B₂NP (space group R3m) by SevenNet-l3i5 (machine-learned potential) (remark: doubtful: it relaxed to a cell whose proportions differ from the given one's by over 8%) => volume 8 Å^3/atom
BiSbSe₃ (space group Cm) by PBE+D3(BJ) => volume 27 Å^3/atom
CoNi₂Si₆ (space group I4/mmm) by r²SCAN => volume 13 Å^3/atom
TaWSi₄ (space group P-1) by GGA-PBEsol => volume 14 Å^3/atom